## Li3I2Br (space group P42/mmc)
DFT (PBE) results
ρ_calc: 2.56 g/cm^3
formation energy with respect to competing phases: 45 meV/atom
E_coh per atom: 2.78 eV/atom